Computed values

Li₃GdSi₂ (space group P-3m1, No. 164) by r²SCAN => largest local moment 7.12 μ_B, volume magnetization μ_0M 0.00 T, magnitude of the spin polarisation P at the Fermi energy 0.0 %, lowest energy among non-FM spin configurations, referenced to FM -13 meV per magnetic atom
NaGa2F7 (space group P1) by r²SCAN => crystallographic density D_x 3.77 g/cm^3, atomisation energy per atom 4.20 eV/atom